HSE06 on r2SCAN+rVV10 geometries run on perovskite SrTiO3 with 1 Ti for Sr and 1 Sr vacancy in 4 formula units, lowest arrangement found, stress-free (remark: not checked against measurements) finished: energy relative to 0.5 perovskite SrTiO3 + 0.75 rutile TiO2 = 331.5 meV per formula unit